Computed values

According to r²SCAN+rVV10, Mo(CO)6 bound to hydroxylated monoclinic HfO2(001), areal density of bridging OH 7.6/nm² (adsorbed as the whole molecule, 0.95 per square nanometre) has a shortest bond from adsorbate O to surface Hf of 3.04 Å, a shortest hydrogen bond (O-H···O, from the surface's H to the acceptor) of 2.26 Å and a largest change in Mo-C bond length on adsorption of -0.025 Å.